First-principles data

AlCu$_{2}$(001) surface (Cmcm, orthorhombic), thickness t = 8.5 Å by DFT-r2SCAN → specific surface energy 1.3 J m⁻²
Ga$_{2}$InO$_{6}$Sc (Cm, monoclinic), S$_{\mathrm{O}}$ (next to 3 Ga), site fraction 1/18 by DD-r2SCANH → computed largest energy gap near the Fermi level 4.400 eV, computed energy gap between occupied and unoccupied states 4.400 eV
AuF$_{12}$Sb$_{2}$ (P-1, triclinic), neutral V$_{\mathrm{F}}$ (site 3 of 6), supercell size: 30 atoms, reference: pure elements by DFT-r2SCAN (remark: doubtful: it includes the strain energy of another functional's geometry) → E$_{f}$ 2.7 eV
Co$_{9}$MoTa$_{2}$(0001) surface (P-3m1, trigonal), thickness t = 6.2 Å by r2SCAN+rVV10 → specific surface energy 3.0 J m⁻²
AgPd$_{2}$Y$_{4}$(10-11) surface (R-3m, rhombohedral), thickness t = 4.2 Å by BLYP → DOS within ~0.2 eV of E$_{F}$ 1.030 states/eV per atom
Cd$_{3}$Pb$_{4}$Se$_{8}$Sn (Pm, monoclinic), neutral V$_{\mathrm{Se}}$ (site 5 of 8), supercell size: 32 atoms, reference: pure elements by DFT-r2SCAN → E$_{f}$ 2.1 eV
SrMg2O3 (Immm), (100) surface, 5.0 Å film by DFT-HSE06 → computed band gap E$_{g}$ 2.7 eV
CoNi3Cu2Al6 (Amm2), neutral Ni vacancy (site 1 of 3), 24-atom cell by DFT-HSE06 → DOS within ~0.4 eV of E$_{F}$ 0.273 states/eV per atom
Ag$_{4}$Au(10-11) surface (R-3m, rhombohedral), thickness t = 4.9 Å by PET-OMAD-S (machine-learned potential) → specific surface energy 1.1 J m⁻²
Ge$_{2}$Mn$_{2}$Tm (I4/mmm, tetragonal) by MS-PBEl → volume per atom 17 Å³ per atom
K4SnO4 (P-1), Ca substituting for K (site 4 of 4), 1 in 16 by DFT-HSE06 → substitutional energy -0.8 eV
Al7P2As3Sb2 (R3m), neutral Al-on-As antisite (site 1 of 3), 56-atom cell, from the pure elements by MACE-MPA-0+D3(BJ) (machine-learned potential) → E$_{f}$ 2.6 eV
AgCuIn$_{2}$S$_{4}$(100) surface (I-42m, tetragonal), thickness t = 11.3 Å by DFT-r2SCAN → computed band gap E$_{g}$ 0.7 eV
ScHf2Al9 (P4/mmm), Ga substituting for Al (site 4 of 4), 1 in 36 by mBEEF → DOS within ~0.4 eV of E$_{F}$ 0.354 states/eV per atom
HfTaC2 (P4/nmm), (110) surface, 11.3 Å film by DFT-HSE06 (remark: doubtful) → DOS within ~0.2 eV of E$_{F}$ 0.204 states/eV per atom
CoCrV$_{4}$ (P4/mmm, tetragonal), neutral O$_{\mathrm{i}}$, 24-atom host supercell by DFT-HSE06 → DOS within ~0.4 eV of E$_{F}$ 0.598 states/eV per atom
Mg8C8GeN15 (C2/m), far pair by AM05 → net spin magnetisation per cell 2 μB, maximum local spin moment 0.274 μB
Au$_{2}$La$_{3}$Mg$_{3}$Pd (P31m, trigonal), Y$_{\mathrm{La}}$, site fraction 1/9 by DFT-PBEsol → DOS within ~0.4 eV of E$_{F}$ 0.838 states/eV per atom
GeO$_{6}$ScTa(100) surface (P4$_{2}$nm, tetragonal), thickness t = 7.0 Å by r2SCAN+D3(BJ) → electron affinity χ 4.6 eV
CdCu$_{4}$S$_{4}$Se$_{4}$Si$_{2}$Zn (P1, triclinic) by DFT-HSE06 → computed band gap E$_{g}$ 2.0 eV
S$_{4}$Se$_{4}$TaW$_{3}$ (Pm, monoclinic), Bi$_{\mathrm{W}}$ (site 3 of 3), site fraction 1/6 by r2SCAN+rVV10 → substitutional energy 5.2 eV
CrS$_{6}$Sc$_{3}$ (R-3, rhombohedral), Br$_{\mathrm{S}}$, 4.17% Br doping by DFT-r2SCAN → net spin magnetisation per cell 13 μB, maximum local spin moment 3.228 μB
Fr2RbGaF6 (Fm-3m), Ge substituting for Ga, 1 in 4 by r2SCAN+D3(BJ)-ATM → substitutional energy 3.3 eV
VW$_{2}$ (I4/mmm, tetragonal), Sn$_{\mathrm{V}}$, site fraction 1/9 by DFT-r2SCAN → DOS within ~0.4 eV of E$_{F}$ 0.578 states/eV per atom
Al$_{4}$CuRu(101) surface (P4/mmm, tetragonal), thickness t = 6.7 Å by DFT-PBEsol → specific surface energy 1.4 J m⁻²
Ni$_{2}$Pt$_{2}$W(100) surface (C2/m, monoclinic), thickness t = 9.0 Å by BEEF-vdW → DOS within ~0.2 eV of E$_{F}$ 0.889 states/eV per atom
Cs$_{2}$Se$_{2}$SnTe$_{2}$Zn (C2, monoclinic) by DFT-r2SCAN → volume per atom 36 Å³ per atom
Ni3TeO6-type FeMn$_{2}$O$_{6}$W, neutral Mn$_{\mathrm{W}}$, 40-atom host supercell by HISS → net spin magnetisation per cell 21 μB, maximum local spin moment 4.393 μB
CoV$_{8}$(110) surface (I4/mmm, tetragonal), thickness t = 12.3 Å by MACE-MPA-0 (machine-learned potential) → specific surface energy 2.6 J m⁻²
Ba$_{2}$LaO$_{6}$Ta (R-3, rhombohedral), Pt$_{\mathrm{Ta}}$, site fraction 1/4 by MACE-MPA-0+D3(BJ) (machine-learned potential) → substitutional energy 8.7 eV
As$_{2}$In$_{5}$N$_{2}$Sb (Cm, monoclinic), neutral V$_{\mathrm{As}}$ (site 2 of 2), 30-atom host supercell by DFT-PBEsol → mean outward relaxation of the nearest neighbours around the defect -0.422 Å, largest displacement magnitude among host-lattice atoms 0.826 Å
1T-TaS2 (P-3m1) by SCAN → DOS within ~0.4 eV of E$_{F}$ 0.455 states/eV per atom